First-principles data

## zinc chromate(VI) (space group Cmcm)
r²SCAN results
strongest IR peak position: 807 cm^-1
integrated molar absorption coefficient of the strongest IR band: 1457 km/mol
total infrared intensity: 3993 km/mol
highest infrared-active longitudinal optical mode frequency: 1025 cm^-1

## Sr3Ga2N4 (space group Pnna), at 600 K
r²SCAN results
intragranular κ_lat along the a axis (grain size 100 nm): 1.4 W/(m K)
lattice thermal conductivity along the b axis within a single 100 nm grain: 1.8 W/(m K)
intragrain lattice thermal conductivity along c for a grain size of 100 nm: 1.2 W/(m K)